Calculated properties

Task: estimate the DFT-r2SCAN result for apatite-type Sr<sub>5</sub>P<sub>3</sub>O<sub>12</sub>Cl (at a temperature of 300 K).
Answer: 50% thermal conductivity accumulation frequency at 100 nm grain size 45 cm⁻¹ and 90% thermal conductivity accumulation frequency at 100 nm grain size 158 cm⁻¹

Q: What does r²SCAN+SOC give for holes in Sr<sub>2</sub>BN<sub>2</sub>F (Pnma)?
A: The absolute Seebeck coefficient S(T = 600 K) at doping level N = 1e+18 cm⁻³ is 632 uV/K, the absolute Seebeck coefficient S(T = 600 K) at doping level N = 1e+19 cm⁻³ is 434 uV/K, the absolute Seebeck coefficient S(T = 600 K) at doping level N = 1e+20 cm⁻³ is 240 uV/K and the absolute Seebeck coefficient S(T = 600 K) at doping level N = 1e+21 cm⁻³ is 77 uV/K.

Task: estimate the DFT-r2SCAN result for Rh<sub>2</sub>YSi (P6<sub>3</sub>/mmc).
Answer: superconducting T<sub>c</sub> for a Coulomb pseudopotential of 0.10 0.00 K and superconducting T<sub>c</sub> for a Coulomb pseudopotential of 0.16 0.00 K

Q: What does DFT-r2SCAN give for MgB<sub>2</sub>F<sub>8</sub> (C2/m)?
A: The hole polaron coupling constant α is 11 and the electron Fröhlich coupling constant is 2.7.